DFT results

[r2SCAN on HSE06 geometries] wurtzite ZnO, pair made of gallium on the zinc site and the zinc vacancy, charge +1, spin 1, about Cs symmetry, nucleus: Zn with 4 O at 1.94 to 2.00 Å, 2.0 Å from the atom with the most spin, mean of 2 alike, the higher in isotropic coupling's size of 2 such: quadrupole coupling eQVzz/h of ⁶⁷Zn = 13.8 MHz, net spin on the atom (in its Voronoi cell) = 0.014 electrons